First-principles data

formula & symmetry & system & method & result \\
\hline
Cd4Te3Se & P-43m & - & SevenNet-0 (machine-learned potential) & largest normal-mode wavenumber at the simulation cell's Brillouin-zone center 149.4 cm-1; energy relative to the composition-weighted average of CdSe and CdTe in their F-43m forms 5.541 meV/atom \\
LaScPt2Ge2 & P-3m1 & (11-20) surface, 8.7 Å film & r2SCAN & surface energy per unit area 1.52 J/m2 \\